Computed values

Task: estimate the r2SCAN+rVV10 result for NiAu₃ (space group No. 139).
Answer: DOS near E_F (about ±0.2 eV) 0.537 states/eV per atom and average band velocity magnitude at E_F 5.839 10⁵ m/s

Q: What does N12 give for La₃FeGe (space group No. 99)?
A: The DOS near E_F (about ±0.2 eV) is 0.515 states/eV per atom.

Task: estimate the HSE06 result for La2ZnGa (space group Pmm2).
Answer: DOS near E_F (about ±0.2 eV) 0.839 states/eV per atom and average band velocity magnitude at E_F 2.872 10⁵ m/s

Task: estimate the r2SCAN result for Ba₂NiCuAs₂ (space group No. 187).
Answer: DOS near E_F (about ±0.2 eV) 0.515 states/eV per atom, direction-averaged ω_p 2.922 eV, in-plane Drude plasma frequency 3.576 eV, ρ_0λ averaged over transport directions 31.49 10⁻¹⁶ Ω m² and resistivity–mean free path product in the basal plane 21.03 10⁻¹⁶ Ω m²

Q: What does AM05 give for BaCuGe₃ (space group No. 107)?
A: The DOS near E_F (about ±0.2 eV) is 0.207 states/eV per atom.

Q: What does r2SCAN+rVV10 give for Pd₄Ga (space group No. 65)?
A: The DOS near E_F (about ±0.2 eV) is 0.481 states/eV per atom.

Task: estimate the TPSS result for Ir2RhAl3 (space group Cmmm) (+1% biaxial strain in the (001) plane).
Answer: DOS near E_F (about ±0.2 eV) 0.355 states/eV per atom

Q: What does MS1 give for RuRhAl₂ (space group No. 225) (in the unit cell of RuNiAl₂)?
A: The DOS near E_F (about ±0.2 eV) is 0.240 states/eV per atom and the average band velocity magnitude at E_F is 9.526 10⁵ m/s.

Task: estimate the r2SCAN result for ordered Lu₂P₀.₅As₀.₅Bi (space group No. 10).
Answer: DOS near E_F (about ±0.2 eV) 0.156 states/eV per atom

Task: estimate the LDA (VWN) result for ScGeS (space group No. 129) (in the unit cell of YGeS).
Answer: DOS near E_F (about ±0.2 eV) 0.388 states/eV per atom

Task: estimate the PBEsol result for PtAl₄ (space group No. 139) (in the unit cell of CoAl₄).
Answer: DOS near E_F (about ±0.2 eV) 0.331 states/eV per atom

Task: estimate the WC result for BaIr2Sb2 (space group I4/mmm).
Answer: DOS near E_F (about ±0.2 eV) 0.554 states/eV per atom